Computed values

Calculations on TaCuO3 in C2/m, #12 with HSE06 hybrid DFT yield a magnetization M of 0.0 Bohr magnetons per atom.

Calculations on a (110)-oriented surface of monoclinic Cu2SiS3 (different surface termination) with r2SCAN+rVV10 yield a surface energy γ of 0.7 J/m^2.

With r2SCAN+rVV10, we obtain for AlMgLiH6 in P321, #150 an atomic volume of 9 Å³/atom.

With r2SCAN meta-GGA, we obtain for the (10-1) surface of K2PaF7 in C2/c a surface energy γ of 0.3 J/m^2.